Task: estimate the optB88-vdW//rev-vdW-DF2 result for decomposition of adsorbed CH2C to adsorbed CH2 and adsorbed atomic carbon on Co/Si-terminated CoSi(100) (remark: not checked against measurements; the surface itself rearranges).
Answer: energy change of the surface reaction, each species adsorbed on its own 0.94 eV

Task: estimate the ωB97M(2)//PBE0-D3(BJ) result for the gas-phase reaction NbF5(C2H4) → NbF5 + C2H4 (remark: not checked against measurements).
Answer: bond dissociation enthalpy (BDE) at 298 K 36.5 kJ/mol

Task: estimate the r2SCAN meta-GGA result for the boron-boron pair (B_C–B_C) in 3C-SiC (ground-state configuration in each charge state) (remark: one charge would lose its carrier to a band; not checked against measurements).
Answer: (+/0) thermodynamic transition level above the valence band edge -0.04 eV, dε(+1/0)/dP, referenced to the VBM 0 meV/GPa and shift per unit pressure of the (+1/0) trap depth measured from the conduction band edge, EC − ET -3 meV/GPa

Q: What does CCSD(T)//ωB97X-D3(BJ) give for the gas-phase ion-pair formation e⁻ + Mn(allyl) → Mn⁺ + allyl⁻ + e⁻ (remark: not checked against measurements)?
A: The minimum energy thermochemically required for the reaction at 0 K is 8.03 eV.

Q: What does CCSD(T) with measured sublimation enthalpies give for the reaction 1/2 [RhCl3]2(g) + 3/2 HCHO(g) → Rh(s) + 3/2 CO(g) + 3 HCl(g)?
A: The ΔHr at 298 K is -2.53 eV.

Q: What does harmonic transition-state theory on optB88-vdW//rev-vdW-DF2 give for RhCl(CO)2* → RhCl(CO)* + CO* on Si-terminated RhSi(011) (MnP-type, b < a < c) (remark: the same calculation in rev-vdW-DF2 missed its lab check on barriers; it probably has a faster way to split; DFT didn't follow the whole path)?
A: The log10 k_fwd (s⁻¹) at 200 °C is 9.1, the log10 k_fwd (s⁻¹) at 300 °C is 9.8, the log10 k_fwd (s⁻¹) at 400 °C is 10.4, the base-10 logarithm of the per-site reverse rate constant in s⁻¹ at 300 °C and unit coverages is 9.9 and the log10 of the fraction of gas-phase collisions with the surface that lead to reaction at 300 °C is 0.0.

Q: What does r2SCAN+rVV10 give for a free-standing (001) film of 6 cation layers cut from tetragonal (P42/nmc) Hf0.5Zr0.5O2 (indexed on a 3.6 × 3.6 × 5.2 Å cell, Hf and Zr in alternate planes, at +3% biaxial strain, bare, held to its symmetry) (remark: not checked against measurements; keeps its phase only while its symmetry is held)?
A: The mean interplanar spacing of cation planes 1 and 2 over both film surfaces, indexed from each surface inwards is 2.626 Å, the mean interplanar spacing of cation planes 2 and 3 over both film surfaces, indexed from each surface inwards is 2.611 Å and the mean interplanar spacing of cation planes 3 and 4 over both film surfaces, indexed from each surface inwards is 2.576 Å.

Q: What does LAK + Landauer transport give for Al at the bcc Mo Σ5(001) twist boundary (substitutional at Mo site, 2.01 solute atoms/nm²) (remark: the same calculation in r2SCAN missed its lab check on pure metals' clean boundaries; may not be converged)?
A: The increase in resistance-area product over the clean boundary is 0.1 fΩ m², the area-normalized resistance is 1.28 fΩ m², the electron reflection coefficient R (mean) is 60.5 % and the G/A (Landauer) is 0.4717 ×10¹⁵ S/m².

Task: estimate the PBE0-D3(BJ) result for the gas-phase reaction Ga(OEt)3 + NH3 → Ga(NH2)(OEt)2 + EtOH.
Answer: imaginary frequency of the transition state (absolute value) 1117 cm⁻¹, N-H distance of the breaking bond at the TS 1.337 Å, Ga-O distance of the breaking bond at the TS 1.987 Å, transition-state O-H bond length (bond being formed) 1.187 Å and transition-state Ga-N bond length (bond being formed) 1.952 Å

Task: estimate the rev-vdW-DF2 result for Al(Me-amd) adsorbed on Al-terminated θ-CuAl2(001) (Me-amd: N,N'-dimethylacetamidinate).
Answer: C-C bond length of the adsorbed species 1.53 Å

Q: What does PBE0-D3(BJ)/SMD//B3LYP-D4 give for Sn–O bond breaking mediated by two HF in the SnO2 model compound Sn(OH)3-OSn(OH)3 in water (reactants plus 3 explicit H2O, preformed etchant complex conc. 1 M, incoming group attaches to the metal first) (remark: this method missed its lab check; includes the metal's uptake of water; the metal may hold too few waters; forms with a further bridge, which can be much lower, were left out)?
A: The ΔG of the product complex vs. separated reactants (25 °C) is -102.8 kJ/mol.

Task: estimate the PBEsol + Boltzmann transport with a constant mean free path result for Y2Al (Pnma) (r2SCAN structure, axes b < a < c) (remark: the same calculation in r2SCAN missed its lab check).
Answer: normal Hall coefficient at 295 K (low field along a, negative for n-type conduction) 2.54 ×10⁻¹⁰ m³/C, ordinary Hall coefficient for B ∥ b and ωcτ ≪ 1 at 295 K (RH < 0 for electrons) 3.66 ×10⁻¹⁰ m³/C, low-field ordinary Hall coeff. (295 K, B ∥ c, n-type negative) -12.3 ×10⁻¹⁰ m³/C and direction-averaged ordinary low-field Hall coefficient RH at 295 K (negative for electrons) -2.04 ×10⁻¹⁰ m³/C